r2SCAN shifted to the HSE06 gap run on Na₃Cd₂SbO₆ [C2/m] finished: refractive index n (λ → ∞) = 1.85, ε_inf = 3.43, refractive index at a wavelength of 589 nm = 1.89, long-wavelength refractive-index anisotropy = 0.069, Δn(589 nm) = 0.076, Abbe value = 28
r²SCAN run on ScZn [Pnma] finished: ħω_p = 1.86 eV, rms band velocity at the Fermi level = 1.73 ×10⁵ m/s, product of resistivity and mean free path = 27.9 ×10⁻¹⁶ Ω m², minimum plasma energy ħω_p = 1.59 eV, highest plasma frequency ωp in any direction = 2.00 eV, ρλ product along the best axis = 24.8 ×10⁻¹⁶ Ω m²
r²SCAN run on LaCu₂SiP [I4mm] finished: interband ε2 at 0.5 eV = 18, interband ε2 at 0.75 eV = 16, interband ε2 at 1 eV = 20, interband ε2 at 1.25 eV = 20, interband ε2 at 1.5 eV = 22, interband ε2 at 2 eV = 17
r2SCAN+rVV10 run on Cs₂HgBr₄ [Pnma] finished: formation energy = -1.43 eV/atom
r²SCAN run on BaCu₄SbP₂ [P4/mmm] finished: density of states at the Fermi level = 0.36 per eV per atom
r2SCAN+rVV10 run on C₁₅H₂₂AlNO [P1̄] finished: elastic tensor component C44 = 4.5 GPa, elastic tensor component C55 = 2.4 GPa, elastic tensor component C66 = 4.0 GPa, elastic tensor component C14 = 1.4 GPa, elastic tensor component C15 = 0.4 GPa, elastic tensor component C16 = -1.0 GPa
r²SCAN run on V₃FeCo₄ [Amm2] finished: V 3d projected DOS at the Fermi level (states/eV per V atom) = 0.81, Fe 3d projected DOS at the Fermi level (states/eV per Fe atom) = 0.42, Co 3d projected DOS at the Fermi level (states/eV per Co atom) = 0.33
r²SCAN run on Sc2CoNi [P4/mmm] (remark: metallic, and in good metals electrons carry most of the heat) finished: bulk-to-shear modulus ratio = 1.82, longitudinal elastic wave velocity (vl) = 5.84 km s⁻¹, shear sound velocity = 3.29 km s⁻¹, vm = 3.66 km s⁻¹, Debye temperature θD = 436 K, minimum lattice thermal conductivity = 1.1 W/(m·K)